Calculated properties

Sn4GeS5Se5 (Cm), sheet, 2-layer slab by HSE06+D3 (remark: doubtful) -> ionization potential 6.8 eV
Hf6TiC5N2 (Cm), neutral Hf vacancy defect (site 4 of 6), supercell of 42 atoms by TM -> density of states within about 0.4 eV of the Fermi level 0.255 states/eV per atom
ZnCN2(110) surface (I-42d), 15.5 Å thick by EV93 -> electron affinity 2.2 eV
PdNiF2(11-20) surface (R-3m), 4.3 Å thick by HSE -> net magnetic moment 0.5 μB per atom
CoCu (P3m1), Fe incorporated on the Co sublattice (site 4 of 4), 6.25% Fe doping by HSE (remark: doubtful: the run may have ended in a false, metastable or unconverged electronic or spin state) -> density of states within about 0.4 eV of the Fermi level 0.274 states/eV per atom, spin polarisation near the Fermi level -14.17 %, net spin moment of the cell 30.16 μB, largest spin moment on one atom 3.276 μB
Zr2FeIn (P4/mmm), (110) surface, 6.7 Å film by GGA-PBEsol -> mean distance to the nearest neighbour 2.739 Å, distance between the film's outermost nuclei 4.649 Å, shortest distance between two atoms 2.519 Å
ordered BaIn0.5Ga3.5 (P-4m2), neutral In-on-Ga antisite defect (site 2 of 5), supercell of 30 atoms by r²SCAN -> mean outward shift of the defect site's first shell of neighbours 0.098 Å, largest shift of a host atom 0.099 Å
Cs2TiClBr5 (I4mm) by LDA (remark: doubtful) -> mean electron effective mass 2.25 electron masses
Pb4CdS5(100) surface (I4/m), 9.2 Å thick by GGA-PBEsol -> ionization potential 4.5 eV
SrCuAs (P-6m2) by MS-B86bl -> density of states within about 0.4 eV of the Fermi level 0.230 states/eV per atom
AlCl3, Sn incorporated on the Al sublattice in a sheet, 1 of 8 replaced by GGA-PBEsol -> net spin moment of the cell 1 μB, largest spin moment on one atom 0.281 μB
Ti4Ru2NiAl9 (P4mm), neutral Ru vacancy (site 1 of 2), 32-atom cell by r²SCAN -> mean outward shift of the defect site's first shell of neighbours 0.020 Å, largest shift of a host atom 0.069 Å